Computed values

## Fe8Ga2AlZn (P-1)
optB88-vdW results
remark: doubtful: it includes the strain energy of another functional's geometry
energy relative to the composition-weighted average of Fe4GaAl and Fe4GaZn in their C2/m forms: -1.276 meV/atom

## Cd2Zn2SeTe3 (Pmm2)
TPSSh results
calculated energy band gap: 1.46 eV

## Zr2TiAg3Zn3In3 (Cmm2)
DFT-PBEsol results
polycrystalline longitudinal sound velocity: 4.372 km s⁻¹
transverse sound velocity vt of the polycrystalline aggregate: 2.231 km s⁻¹
θD^el: 284.9 K

## Ag8Al (I4/mmm)
SevenNet-l3i5 (machine-learned potential) results
frequency of the lowest Γ-point optical mode (negative values denote imaginary frequencies): 74.83 cm^-1

## ordered CdBr1.5Cl1.5 (C2), at a pressure of 1.5 GPa
DFT-PBEsol results
average volume per atom: 27.2 Å3/atom

## TeO2 (C2), at a pressure of 3 GPa
DFT-PBEsol results
volume strain εV: -7.181 %

## YPdHgGe2 (I-4m2), constrained to the YPdZnGe2 lattice
DFT (r2SCAN) results
remark: without LO-TO splitting
ω_max(Γ): 334 cm^-1

## Sc8Si5C (I-4)
hybrid DFT (HSE06) results
calculated energy band gap: 0.00 eV

## Pb2MgSn2S5 (R-3m)
hybrid DFT (HSE06) results
calculated energy band gap: 0.32 eV

## Ag2ZnSiSe2S2 (Pc)
rev-vdW-DF2 results
remark: doubtful: it includes the strain energy of another functional's geometry
energy relative to the composition-weighted average of Ag2ZnSiS4 and Ag2ZnSiSe4 in their Pmn21 forms: 2.118 meV/atom

## TaNbVSi6 (P2)
r2SCAN+SOC results
density of states within about 0.2 eV of the Fermi energy: 0.391 states/eV per atom

## LuAlSi2 (P-3m1)
MS2 results
remark: doubtful
density of states within about 0.2 eV of the Fermi energy: 0.261 states/eV per atom

## InAlO3 (Cmc21)
DFT (LDA) results
average volume per atom: 11.8 Å3/atom

## ZrZn2Si (P4/mmm)
vdW-DF2 results
ab-plane ρ × λ: 11.41 10⁻¹⁶ Ω m²
c-axis resistivity–mean free path product: 14.66 10⁻¹⁶ Ω m²

## LaTi2Ga2 (I4/mmm), constrained to the LaSc2Ga2 lattice
DFT (r2SCAN) results
mean nearest-neighbour (NN) spacing: 2.897 Å
average distance from the Ti site to its 8 nearest neighbors: 2.969 Å

## HfMo2CN2 (I4mm)
DFT (r2SCAN) results
density of states within about 0.2 eV of the Fermi energy: 0.325 states/eV per atom
direction-averaged Drude plasma frequency: 5.151 eV
ωp (basal plane): 6.231 eV
unscreened plasma frequency along c: 1.395 eV
⟨ρλ⟩ (orientational average): 11.79 10⁻¹⁶ Ω m²
ab-plane ρ × λ: 8.090 10⁻¹⁶ Ω m²